DFT results

CuMnHfS4 [Imma] by DFT (r2SCAN) (remark: the magnetic order is undecided) => net spin moment 0.00 μ_B/atom
ordered Hf0.2Zr0.8C [R-3m] by DFT (r2SCAN) => net spin moment 0.00 μ_B/atom
TmSbO4 [P-1] by DFT (r2SCAN) (remark: 4f moments left out) => net spin moment 0.00 μ_B/atom
bismuth magnesium oxide (Bi2Mg4O9) [P-3c1] by hybrid DFT (HSE06) => net spin moment 0.00 μ_B/atom
Si2BP [Pca2_1] by DFT (r2SCAN) => net spin moment 0.00 μ_B/atom
B2 GaRh by revTPSS => net spin moment 0.00 μ_B/atom
iron nickel germanide (FeNi12Ge3) [P4/mmm] by DFT (r2SCAN) (remark: the magnetic order is undecided) => net spin moment 0.41 μ_B/atom
lutetium titanium silicide (LuTiSi) [P4/nmm] by DFT (r2SCAN) => net spin moment 0.17 μ_B/atom
La2Cu5Zn12 [R-3m] by r²SCAN+rVV10 => net spin moment 0.00 μ_B/atom
barium beryllium phosphide (Ba2BeP2) [Ibam] by hybrid DFT (HSE06) => net spin moment 0.00 μ_B/atom
W5Ge3 [I4/mcm] by DFT (r2SCAN) => net spin moment 0.00 μ_B/atom
potassium tin selenide (K4SnSe4) [Pnma] by r²SCAN+rVV10 => net spin moment 0.00 μ_B/atom